* AuTeI (P2$_{1}$/c), (001) face, film thickness 10.7 Å: DFT (PBEsol) ionization energy 5.80 eV
* WSeTe (R3m), sheet, 1 layer: DFT (LDA) (remark: doubtful) ionization energy 5.57 eV
* antifluorite K$_{2}$O (Fm$\bar{3}$m), (110) face, film thickness 9.0 Å: DFT (r2SCAN) ionization energy 2.47 eV
* Bi$_{2}$Te$_{3}$, 2D form: HSE06@PBE ionization energy 5.58 eV
* Ta$_{2}$O$_{5}$ (Cmmm), (110) face, film thickness 11.0 Å: DFT (r2SCAN) ionization energy 6.78 eV
* Zn$_{2}$MgS$_{2}$Se (P3m1), (11$\bar{2}$0) face, film thickness 4.0 Å: PW91 ionization energy 6.07 eV
* CuLiO$_{2}$ (C2/m), (100) face, film thickness 12.5 Å: WC ionization energy 5.91 eV
* Al$_{2}$InPAs$_{2}$ (Imm2), (100) face, film thickness 8.2 Å: HSE06@PBE ionization energy 5.71 eV
* zinc-blende CdSe (F-43m), (110) surface, 12.9 Å film: RPBE ionization energy 5.57 eV; vs experiment: CdSe (wurtzite, P63mc): ionisation energy 6.62 eV ((110) face, photothreshold)
* GaIn$_{2}$As$_{3}$ (Cc), (010) face, film thickness 19.0 Å: DFT (r2SCAN) ionization energy 5.11 eV
* PtFeGeSi (P2$_{1}$), (100) face, film thickness 4.7 Å: DFT (PBE) (remark: doubtful) ionization energy 4.84 eV
* SnHfO$_{4}$ (Cmmm), (010) face, film thickness 13.6 Å: DFT (PBEsol) ionization energy 7.36 eV